{"formula": "one Cs atom on free-standing graphene with a 555-777 divacancy", "xc": "r2SCAN+rVV10", "remark": "not checked against measurements", "trans-sheet penetration energy barrier measured from the as-landed position [eV]": 14.39}
{"formula": "one Pb atom on free-standing monolayer 1T-HfSe2 with two Se vacancies, one in each face and as close as they can be", "xc": "HSE06+rVV10 on r2SCAN+rVV10 geometries", "remark": "not checked against measurements; may not be converged; the empty opening is metastable; leaving the opening costs more", "trans-sheet penetration energy barrier measured from the as-landed position [eV]": 0.16}
{"formula": "one Sr atom on free-standing monolayer 1T-TiS2 with one S vacancy in the upper face", "xc": "r2SCAN+rVV10", "remark": "not checked against measurements", "permeation barrier through the sheet from the upper side, relative to the adsorption site where the atom lands [eV]": 3.19, "out-of-plane diffusion barrier across the sheet from the bottom side, from the landing site [eV]": 3.31}
{"formula": "Re single atom + 21.8° 5/7 tilt GB (N-N bonds) in free-standing h-BN monolayer", "xc": "rev-vdW-DF2 on r2SCAN+rVV10 geometries", "remark": "not checked against measurements; the saddle is unconfirmed; a trap on the path costs more to leave; from below, a trap on the path costs more to leave; assumes that the spin changes freely", "permeation barrier through the sheet from the upper side, relative to the adsorption site where the atom lands [eV]": 0.84, "out-of-plane diffusion barrier across the sheet from the bottom side, from the landing site [eV]": 0.65}
{"formula": "V adatom on free-standing 1H-MoSe2 monolayer with a Mo monovacancy", "xc": "RPBE on r2SCAN+rVV10 geometries", "remark": "not checked against measurements; a trap on the path costs more to leave; leaving the opening costs more", "trans-sheet penetration energy barrier measured from the as-landed position [eV]": 0.02}
{"formula": "In adatom on monolayer 1H-MoS2 (free-standing, one S vacancy in the upper face) under 2% biaxial tension", "xc": "r2SCAN+rVV10", "remark": "not checked against measurements; the top is a crossing of two electronic states", "permeation barrier through the sheet from the upper side, relative to the adsorption site where the atom lands [eV]": 5.62, "out-of-plane diffusion barrier across the sheet from the bottom side, from the landing site [eV]": 5.24}
{"formula": "one Se atom on free-standing graphene with a four-atom hole (one C and its three neighbours)", "xc": "r2SCAN+rVV10", "remark": "r2SCAN+rVV10 missed the one such barrier measured; bonds of the sheet break open; a lower site may be missing; only between two bound sites, not for getting free", "energy barrier from its landing spot through the sheet to the opposite side [eV]": 0.40}
{"formula": "one Cr atom on a free-standing octahedral (1T) ZrS2 monolayer missing one S atom from its upper face", "xc": "r2SCAN+rVV10", "remark": "not checked against measurements", "permeation barrier through the sheet from the upper side, relative to the adsorption site where the atom lands [eV]": 2.08, "out-of-plane diffusion barrier across the sheet from the bottom side, from the landing site [eV]": 1.93, "through-sheet diffusion barrier from the deepest site [eV]": 2.13}
{"formula": "one Sc atom on free-standing graphene with a divacancy rebuilt as three pentagons and three heptagons", "xc": "RPBE on r2SCAN+rVV10 geometries", "remark": "not checked against measurements", "trans-sheet penetration energy barrier measured from the as-landed position [eV]": 4.99}
{"formula": "one Mg atom on a free-standing trigonal-prismatic (1H) WSe2 monolayer missing two adjacent Se atoms from its upper face", "xc": "r2SCAN+rVV10", "remark": "not checked against measurements; assumes that the spin changes freely", "permeation barrier through the sheet from the upper side, relative to the adsorption site where the atom lands [eV]": 3.58, "out-of-plane diffusion barrier across the sheet from the bottom side, from the landing site [eV]": 2.50}
{"formula": "lone tantalum (Ta) atom on free-standing pristine monolayer h-BN, lattice stretched 6% in both in-plane directions", "xc": "r2SCAN+rVV10", "remark": "not checked against measurements; assumes that the spin changes freely", "trans-sheet penetration energy barrier measured from the as-landed position [eV]": 1.76}
{"formula": "Sr single atom + 21.8° 5/7 tilt GB (N-N bonds) in free-standing h-BN monolayer", "xc": "RPBE on r2SCAN+rVV10 geometries", "remark": "not checked against measurements", "permeation barrier through the sheet from the upper side, relative to the adsorption site where the atom lands [eV]": 4.06, "out-of-plane diffusion barrier across the sheet from the bottom side, from the landing site [eV]": 5.11}